{"compound": "CsNaK4I6", "space_group": "C2/m", "method": "DD-r2SCANH+SOC", "calculated bandgap energy [eV]": 6.04}
{"compound": "CdHgC4N4Se3S", "space_group": "P1", "method": "rev-vdW-DF2", "calculated bandgap energy [eV]": 2.20}
{"compound": "LiAgTaNbO6", "space_group": "R3", "method": "DSH", "calculated bandgap energy [eV]": 4.77}
{"compound": "CaGa2P2O7", "space_group": "R32", "system": "on the lattice of CaGa2As2O7", "method": "RS-DDH", "calculated bandgap energy [eV]": 5.92}
{"compound": "L-Mg2NF", "system": "at 10 GPa", "method": "DSH", "calculated bandgap energy [eV]": 5.10}
{"compound": "Li7O2I3", "space_group": "I4/mmm", "method": "vdW-DF3-opt1", "calculated bandgap energy [eV]": 4.17}
{"compound": "SrAgZnGa", "space_group": "R3m", "method": "HSE06 hybrid DFT", "calculated bandgap energy [eV]": 0.00}
{"compound": "MgZnSSe", "space_group": "R3m", "system": "+3% biaxial strain in the (10-10) plane, other dimensions held", "method": "HSE06 hybrid DFT", "calculated bandgap energy [eV]": 2.43}
{"compound": "VWNbRu", "space_group": "F-43m", "method": "OFR2", "calculated bandgap energy [eV]": 0.00}
{"compound": "Li6PO5Br", "space_group": "F-43m", "method": "r2SCAN meta-GGA", "calculated bandgap energy [eV]": 6.15}
{"compound": "RbGaTe2", "space_group": "I4/mcm", "method": "HSE06 hybrid DFT", "calculated bandgap energy [eV]": 1.66}
{"compound": "YRuIr", "space_group": "Imma", "system": "+1.5% biaxial strain in the (001) plane", "method": "HSE06 hybrid DFT", "calculated bandgap energy [eV]": 0.00}
{"compound": "Heusler TiCo2Ga", "system": "+4.5% biaxial strain in the (001) plane", "method": "HSE06 hybrid DFT", "remark": "doubtful", "calculated bandgap energy [eV]": 0.00}
{"compound": "Mg2KGaS4", "space_group": "I-42m", "system": "on the lattice of Mg2AgGaS4", "method": "HSE06 hybrid DFT", "calculated bandgap energy [eV]": 4.23}
{"compound": "CaAgSeCl", "space_group": "R-3m", "system": "-1.5% biaxial strain in the (0001) plane", "method": "revPBE0", "calculated bandgap energy [eV]": 3.36}
{"compound": "In3GaTeS3", "space_group": "Pm", "system": "+0.5% biaxial strain in the (001) plane", "method": "r2SCAN meta-GGA", "calculated bandgap energy [eV]": 1.48}
{"compound": "RhCu2Al", "space_group": "I4/mmm", "method": "HSE06 hybrid DFT", "calculated bandgap energy [eV]": 0.00}
{"compound": "Fe2CoSn", "space_group": "F-43m", "method": "DFT (PBEsol)", "calculated bandgap energy [eV]": 0.00}
{"compound": "Ru3AlNi2", "space_group": "P3m1", "method": "HSE06 hybrid DFT", "calculated bandgap energy [eV]": 0.00}
{"compound": "YZr3", "space_group": "P63/mmc", "method": "HSE06 hybrid DFT", "calculated bandgap energy [eV]": 0.00}
{"compound": "SnGe4C7", "space_group": "P3m1", "method": "r2SCAN+SOC", "calculated bandgap energy [eV]": 0.00}
{"compound": "W3Ni2", "space_group": "C2/m", "method": "HISS", "calculated bandgap energy [eV]": 0.00}
{"compound": "trigonal silver dicyanamide (AgC2N3)", "system": "+2.25% shear strain between [0001] and [11-20]", "method": "HSE06 hybrid DFT", "calculated bandgap energy [eV]": 4.48}
{"compound": "Be2SbN3", "space_group": "Cmc21", "system": "at 10 GPa", "method": "DD-RSH-CAM", "calculated bandgap energy [eV]": 3.90}